| formula | space group | system | method | lattice constant a [Å] | lattice constant c [Å] | mean distance from the doped site to its 4 nearest neighbours [Å] | change in volume per atom [%] |
|---|---|---|---|---|---|---|---|
| MgCd$_4$Se$_5$ | I$\bar{4}$ | antimony replacing selenium (next to 4 Cd), substituted fraction x = 1/15 | DFT (r2SCAN) | 9.751 | 6.036 | 2.786 | 1.408 |